electron-attachment-induced dissociation of gaseous LaBr into Br⁻ and a neutral lanthanum atom by ωB97M-V//ωB97X-D3(BJ) (remark: not checked against measurements; includes a large, rough spin-orbit shift; a ground state's spin is unsure; spin-contaminated; an atom's spin-orbit lowering may be too small) => thermodynamic threshold energy at 0 K 1.14 eV
layered hexagonal (held flat) AlN with Lu on 33.3% of the cation sites, clamped to the wurtzite phase's (0001) plane at -1% biaxial strain, one quasi-random Al32Lu16N48 cell by r2SCAN+rVV10 => effective coordination number of Al 3.3, mean Al bond length 1.830 Å, effective coordination number of Lu 4.2, mean Lu bond length 2.119 Å, effective coordination number of N 3.0, mean N bond length 1.877 Å
Si-substituted Pca2₁ HfO2, 6.25% of cation sites, (001) epitaxial film, biaxial strain of 0%, alloy modelled by one Hf30Si2O64 SQS, spatially uniform switching via a tetragonal structure by DFT-r2SCAN (remark: not checked against measurements; the tetragonal structure is distorted) => barrier height for polarization switching 28.8 meV per formula unit, ΔE(reversed − initial), same dopant site occupancy 15.3 meV per formula unit, Psp (half the switching charge along c) 38.5 μC/cm2
amorphous Ga-Zn oxide (Ga:Zn = 1:1), O atom (bonded to 3 Ga; 3.85 Å from the defect) at interstitial H (charge -1; as H on metal; nearest metals Ga at 1.6 Å, Ga at 2.2 Å, Ga at 3.0 Å, Zn at 3.1 Å and Zn at 3.3 Å) by LAK on r2SCAN geometries (remark: such values missed their lab check; a learned potential made the glass; usually not the lowest form at this charge) => C_Q(¹⁷O) 5.65 MHz
clean ruthenium (0001) surface, reaction MoCl5 → MoCl5* (between the inhibitors) at a full inhibitor layer of butanethiol (bound by BuSH → C4H9S* + ½ H2; 5.7 per nm²), less one molecule per cell,, surface cell area 1.57 nm² by optB88-vdW//r2SCAN+rVV10 (remark: not checked against measurements; the inhibitors move aside, over an unknown barrier) => reaction energy from the separated reactants to the adsorbed products -2.98 eV
gas-phase reaction BCl(OH)2 → B(OH)2 + Cl by r2SCAN-D4//PBE0-D3(BJ) (remark: not checked against measurements) => bond dissociation enthalpy at 298 K 497.9 kJ mol⁻¹
gaseous SiEt(OMe)2, name: ethyldimethoxosilicon by ωB97X-D3(BJ) => center-to-ligand Si-C separation 1.881 Å, minimum center–ligand bond length r(Si–O) 1.645 Å, longest centre–ligand distance r_max(Si–O) 1.658 Å, θ_min(C–Si–O) 106 deg, ∠(C–Si–O)_max 111 deg, θ(O–Si–O) 106 deg
amorphous Al2O3 surface bearing 7.2 OH groups per nm², reaction Mo(CO)6 → Mo(CO)5* + CO at a full inhibitor layer of methanethiol (bound by MeSH + OH* → CH3S* + H2O; 4.5 per nm²), less one molecule per cell,, surface cell area 1.11 nm², p = 10 Pa by transition-state theory on HSE06-D3(BJ)//r2SCAN+rVV10 (remark: not checked against measurements; from a constrained structure, not a true saddle; one patch of a glass that a learned potential made; the slab has a lower form; with estimated vibrations) => decadic logarithm of the rate coefficient in s⁻¹ for reaction out of the adsorbed state at 250 °C -11.3
elementary step AlH(CH3)2* + TiF4* → AlH(CH3)2F* + TiF3* on the Al-terminated (110) surface of γ-TiAl by rev-vdW-DF2 (remark: this method missed its lab check) => activation barrier from reactants adsorbed at infinite separation 0.75 eV
Ge-doped, O-deficient polar orthorhombic Pca2_1 ZrO2 with Ge on 3.12% of cation sites and uncompensated vacancies on 1.56% of O sites, zero pressure, one Zr31GeO63 SQS by DFT-r2SCAN (remark: not checked against measurements) => unit-cell parameter a 5.294 Å, b 5.066 Å, lattice constant c 5.111 Å
w-aluminium nitride, interstitial H complexed with a Li atom occupying an Al lattice site, lowest-energy configuration for each charge state by DFT-r2SCAN (remark: not checked against measurements) => defect relaxation volume for q = 0 5.7 Å³, rate of change of formation energy with (001) in-plane biaxial tensile strain at charge 0 -95 meV/%, rate of change of the formation energy with uniaxial-stress tensile strain along [100], q = 0, lowest value over orientations -61 meV/%, strain derivative of the defect formation energy for uniaxial stress along [100] (tensile strain positive), charge state 0, maximum over defect orientations -20 meV/%
one Sb atom on free-standing graphene with a divacancy whose 4 rim atoms are replaced by O by r2SCAN+rVV10 (remark: this method missed its lab check) => E_bind at the most favourable binding site, free-atom reference, positive when bound 0.18 eV, energy of the transition state for crossing the sheet, with the free atom as zero 1.51 eV, most favourable site energy per Sb atom relative to bulk Sb 2.61 eV, energy at the through-sheet saddle point with respect to bulk antimony 4.30 eV, energy of the most strongly bound site measured from the adatom state on the pristine sheet -0.02 eV, energy at the through-sheet saddle point with respect to an adatom on the defect-free sheet 1.68 eV